LC-ωPBE-D3(BJ)/SMD//B3LYP-D4 predicts that the aqueous cleavage of the Si-H bond of Si(SiH3)(NH2)(OH)-H (a cluster model of silicon with nitrogen) by HF (3 further explicit waters, etchant at 1 mol/L, associative path) (remark: this method missed its lab check; the change with temperature is unreliable; probably overstates the barrier, as another protonated group would leave first) has a log10 k (Eyring, per bond, k in s⁻¹, 80 °C, 1 M etchant) of -1.6.